Compound & Space group & System & Functional & Remark & Result \\
\hline
AuBiTe$_3$ & Cmc2$_1$ & - & PBEsol & - & volume 33.6 Å³ per atom \\
MgAg$_5$Ga$_6$(010) surface & C2/m & 4.4 Å thick & r²SCAN+D3(BJ)-ATM & - & workfunction 4.63 eV \\
triclinic InGaAl₁₀N₁₀As₂ & P1, triclinic & - & PET-OMat-S (machine-learned potential) & - & E$_f$ -0.91 eV per atom \\
AgSnBi(11-20) surface & R-3m & 4.5 Å thick & r2SCAN & - & DOS within ~0.2 eV of E$_F$ 0.508 states/eV per atom \\
HfTi4C5 & I4/mmm & (110) surface, 4.4 Å film & r²SCAN+rVV10 & doubtful & DOS within ~0.2 eV of E$_F$ 0.137 states/eV per atom \\
TiPt$_9$Pd$_2$ & P4/mmm & - & PBEsol+DMFT & - & largest lasting magnetic moment of any d shell in the paramagnetic regime 0.060 Bohr magnetons; largest instantaneous d-shell moment m$_{inst}$ 1.540 Bohr magnetons \\
Co$_2$Ni$_2$PdPt$_5$Cu$_6$ & P1 & - & HSE06 & - & calculated bandgap 0.00 eV \\
BaAl2Sn2 & P4/nmm & - & r²SCAN+SOC & doubtful & DOS within ~0.2 eV of E$_F$ 0.365 states/eV per atom \\
Ba2IrO6 & Fm-3m & (110) surface, 8.6 Å film & r2SCAN & - & ⟨d$_{NN}$⟩ 2.056 Å; separation of the film's two opposite outermost atomic planes 8.267 Å; separation of the closest pair of atoms 1.807 Å \\
Sr3SiO & Imma & - & LDA & doubtful: it includes the strain energy of another functional's geometry & E$_f$ -1.52 eV per atom \\
In$_3$GaSe$_4$ & - & two-dimensional crystal & HSE06 & - & calculated bandgap 2.31 eV \\
CaRhAl$_{11}$ & P-1 & neutral Al interstitial (Al$_{\mathrm{i}}$), simulation box of 26 atoms & HISS+SOC & - & DOS within ~0.4 eV of E$_F$ 0.316 states/eV per atom \\